DFT results

At the DFT-PBEsol level, ordered Ga0.5Al0.5N (space group P3m1, #156) (under biaxial strain of +3% in the (0001) plane, other dimensions fixed) shows a lowest optical phonon frequency at Γ (imaginary shown as negative) of 187.0 1/cm.
According to MACE-MPA-0 (machine-learned potential), ordered Ta0.125Nb0.875N (space group P2/m, #10) has a lowest optical phonon frequency at Γ (imaginary shown as negative) of -58.22 1/cm.
At the DFT-PBE level, PbSi3C4 (space group P3m1) (+0.75% uniaxial strain along [11-20]) shows a lowest optical phonon frequency at Γ (imaginary shown as negative) of 90.55 1/cm.
At the PET-OMat-S (machine-learned potential) level, SrGe2SiS5 (space group Cm, #8) shows a lowest optical phonon frequency at Γ (imaginary shown as negative) of -286.8 1/cm.
According to DFT-r2SCAN, hcp Mg (space group P63/mmc) has a lowest optical phonon frequency at Γ (imaginary shown as negative) of 134.7 1/cm.
According to MACE-MPA-0 (machine-learned potential), NaBiS2 (space group R-3m) has a lowest optical phonon frequency at Γ (imaginary shown as negative) of 89.33 1/cm.
At the DFT-PBEsol level, Sn3Ge3N8 (space group P-6) shows a lowest optical phonon frequency at Γ (imaginary shown as negative) of -110.1 1/cm.
According to r2SCAN+rVV10, β-Bi2Pd has a lowest optical phonon frequency at Γ (imaginary shown as negative) of 37.62 1/cm.
According to DFT-PBE, CsLaS2 (space group R-3m, #166) (+3% (0001) biaxial strain) has a lowest optical phonon frequency at Γ (imaginary shown as negative) of 53.63 1/cm.
According to CHGNet 0.3.0 (machine-learned potential), a nanosheet of C (uniaxial strain of +1% in the sheet plane, transverse to the shortest primitive vector) has a lowest optical phonon frequency at Γ (imaginary shown as negative) of 460.1 1/cm.
At the SevenNet-l3i5 (machine-learned potential) level, InAg7O4 (space group C2/m, #12) (remark: doubtful: it relaxed to a cell whose proportions differ from the given one's by over 8%) shows a lowest optical phonon frequency at Γ (imaginary shown as negative) of -34.03 1/cm.
At the rigid-ion Morse (force field) level, TiSiO4 (space group P2, #3) (uniaxially strained by -1.5% along [001]) shows a lowest optical phonon frequency at Γ (imaginary shown as negative) of 31.76 1/cm.
According to PBE+D3, AgLiCl2 (space group R-3m, #166) (uniaxially strained by +0.5% along [0001]) has a lowest optical phonon frequency at Γ (imaginary shown as negative) of 70.27 1/cm.
At the DFT-r2SCAN level, VFeP (space group F-43m, #216) shows a lowest optical phonon frequency at Γ (imaginary shown as negative) of 306.3 1/cm.
According to DFT-r2SCAN, purple plague (AuAl2) (space group Fm-3m) (+1% uniaxial strain along [111], other dimensions held) has a lowest optical phonon frequency at Γ (imaginary shown as negative) of 223.5 1/cm.
According to PET-OMAD-S (machine-learned potential), Li3PTe4 (space group I-42m, #121) (remark: doubtful: it relaxed to a cell whose proportions differ from the given one's by over 8%) has a lowest optical phonon frequency at Γ (imaginary shown as negative) of 45.93 1/cm.
According to PW91, Sr3Hg (space group Fm-3m) has a lowest optical phonon frequency at Γ (imaginary shown as negative) of 38.58 1/cm.
According to PET-MAD-S 1.6+D3(BJ) (machine-learned potential), a nanosheet of GaTe (uniaxial strain of +3% in the sheet plane, transverse to the shortest primitive vector) has a lowest optical phonon frequency at Γ (imaginary shown as negative) of 44.73 1/cm.
At the PET-OMat-S (machine-learned potential) level, In2Fe2CSe (space group P4mm) shows a lowest optical phonon frequency at Γ (imaginary shown as negative) of 31.03 1/cm.
At the DFT (LDA) level, 6R-PbI2 (space group R-3m, #166) shows a lowest optical phonon frequency at Γ (imaginary shown as negative) of 67.02 1/cm.
At the PET-MAD-S 1.6 (machine-learned potential) level, Zr2SiPb (space group Pmn21) shows a lowest optical phonon frequency at Γ (imaginary shown as negative) of 54.74 1/cm.
According to PET-MAD-S 1.6 (machine-learned potential), BaHg2CTe (space group P3m1, #156) has a lowest optical phonon frequency at Γ (imaginary shown as negative) of -35.16 1/cm.
At the GFN1-xTB (tight binding) level, wurtzite InN (uniaxially strained by +1.5% along [1-100]) shows a lowest optical phonon frequency at Γ (imaginary shown as negative) of 67.61 1/cm.
At the DFT-PBEsol level, LuTaO4 (space group P-4m2, #115) (at 10 GPa) shows a lowest optical phonon frequency at Γ (imaginary shown as negative) of -116.8 1/cm.
According to DFT-PBE, SnSi4C5 (space group I-4m2) has a lowest optical phonon frequency at Γ (imaginary shown as negative) of 145.7 1/cm.
At the PET-OMat-S (machine-learned potential) level, Rb2InAlSe4 (space group I-42m, #121) shows a lowest optical phonon frequency at Γ (imaginary shown as negative) of 44.76 1/cm.
According to DFT (LDA), Pb4SSe2Te (space group Pmmm, #47) has a lowest optical phonon frequency at Γ (imaginary shown as negative) of -52.84 1/cm.
According to SevenNet-l3i5 (machine-learned potential), InB3N4 (space group P3m1, #156) has a lowest optical phonon frequency at Γ (imaginary shown as negative) of 99.24 1/cm.
According to SevenNet-l3i5 (machine-learned potential), RuIr (space group P4/mmm, #123) has a lowest optical phonon frequency at Γ (imaginary shown as negative) of 111.4 1/cm.
At the GFN1-xTB (tight binding) level, Ge5Si (space group Imm2, #44) (-3% strain along [100], no Poisson relaxation) shows a lowest optical phonon frequency at Γ (imaginary shown as negative) of 61.16 1/cm.
At the rigid-ion Morse (force field) level, MgSiO3 (space group C2/m, #12) shows a lowest optical phonon frequency at Γ (imaginary shown as negative) of 150.2 1/cm.
According to PET-OMat-S (machine-learned potential), MoSO4 (space group Cmmm, #65) (remark: doubtful: it relaxed to a cell whose proportions differ from the given one's by over 8%) has a lowest optical phonon frequency at Γ (imaginary shown as negative) of -459.0 1/cm.